DFT results

tetragonal AgScAs₂ (100) surface (P4/nmm), thickness t = 9.6 Å | HSE06 (remark: doubtful: it includes the strain energy of another functional's geometry) | surface energy γ: 1.1 J/m²
orthorhombic BeSiN₂ (010) surface, thickness t = 11.5 Å | rSCAN (remark: doubtful: it includes the strain energy of another functional's geometry) | surface energy γ: 2.6 J/m²